Simulation summary

Within TASK, O_i point defect near the interface of a-SiO2 on a-InGaZnO4 (depth 5.1 Å in amorphous InGaZnO4 measured from interface 1, 1 O bonds in the +2 charge state, 1 Ga + 1 In + 1 Zn bonds in the 0 charge state) (remark: one site in one model; the glass itself may hold the carrier; includes a wider rearrangement of the stack; the defect moves or rebonds away from this site; not converged with the cell's size; its depth differs with its charge; the same calculation in HSE06 missed its lab check) is found to have a (+2/0) charge transition level above the a-InGaZnO4 VBM of 0.98 eV.